{"compound": "orthorhombic Cu3 Mo3 Ru2", "space_group": "Amm2", "method": "PBEsol", "compression modulus [GPa]": 240}
{"compound": "orthorhombic Ag2 Ge1 Hg1 Se2 Te2", "space_group": "Fmm2", "system": "uniaxial [100] strain of +3%", "method": "PBEsol", "remark": "without LO-TO splitting", "highest-frequency Γ mode without LO–TO splitting [cm-1]": 231}
{"compound": "orthorhombic Ca2 Cl5 Rb1", "space_group": "Immm", "system": "under +3.6% shear between [010] and [100]", "method": "PBEsol", "total energy per atom referenced to zero strain [meV/atom]": 0.814, "shear stress [GPa]": 0.277}
{"compound": "monoclinic Au1 Bi3 Ni1", "space_group": "P21/m", "system": "under +2.25% shear between [010] and [001]", "method": "HISS", "computed band-gap energy [eV]": 0.00}
{"compound": "AlBiO2", "space_group": "C2/m", "method": "HISS", "volume [Å3/atom]": 13.4}
{"compound": "Ca2YAgSe4", "space_group": "P2/m", "method": "LDA", "volume [Å3/atom]": 23.4}
{"compound": "trigonal ordered GaP0.75As0.25", "space_group": "P3m1", "system": "ε_biax = +1% in the (11-20) plane", "method": "r2SCAN", "total energy per atom referenced to zero strain [meV/atom]": 2.416, "mean biaxial stress (tension positive) [GPa]": 1.834}
{"compound": "Mg2Sc2Ni", "space_group": "I4/mmm", "system": "-2% biaxial strain in the (001) plane", "method": "OFR2", "volume [Å3/atom]": 19.5}
{"compound": "NiPd5GeSi2", "space_group": "Amm2", "method": "PBEsol", "volume [Å3/atom]": 13.7}
{"compound": "trigonal Pt1 S4 Se2 V2", "space_group": "P3m1", "method": "rVV10", "total magnetic moment per atom [Bohr magnetons per atom]": 0.24}
{"compound": "tetragonal Cr1 Fe2 Pd2", "space_group": "I4/mmm", "method": "HSE06", "mean density of states in a window of roughly ±0.2 eV centred on E_F [states/eV per atom]": 0.460, "spin polarisation of the electronic states near the Fermi level [%]": -57.53, "largest single-site spin moment (m_max) [μB]": 3.419}
{"compound": "monoclinic Cr1 Pt6 V2 W3", "space_group": "C2/m", "method": "PET-OMat-S (machine-learned potential)", "remark": "not the ground state", "Voigt–Reuss–Hill shear modulus [GPa]": 131.6, "E_Hill [GPa]": 332.7, "highest Γ-point phonon frequency of the simulation cell [cm-1]": 247.8, "ν_H": 0.264, "longitudinal wave velocity of the polycrystalline aggregate [km s⁻¹]": 4.858, "v_t (polycrystal) [km s⁻¹]": 2.752}
{"compound": "tetragonal Bi3 Cu1 Hf2", "space_group": "P-4m2", "method": "LDA", "mean density of states in a window of roughly ±0.2 eV centred on E_F [states/eV per atom]": 0.622}
{"compound": "B2 cobalt aluminide", "system": "(111) biaxial strain, ε_∥ = +3%, ε_⊥ = 0", "method": "LDA", "mean density of states in a window of roughly ±0.2 eV centred on E_F [states/eV per atom]": 0.540, "average Fermi velocity [10⁵ m/s]": 2.949, "total energy per atom referenced to zero strain [meV/atom]": 29.82, "mean biaxial stress (tension positive) [GPa]": 13.40}
{"compound": "monoclinic Cu2 S3 Si1 Te1 Zn1", "space_group": "Cm", "method": "LDA", "computed band-gap energy [eV]": 0.78}
{"compound": "triclinic ordered NaAlSe0.5S1.5", "space_group": "P1", "method": "PBEsol", "longitudinal wave velocity of the polycrystalline aggregate [km s⁻¹]": 4.028, "v_t (polycrystal) [km s⁻¹]": 2.352, "Debye temperature from elastic constants [K]": 276.5}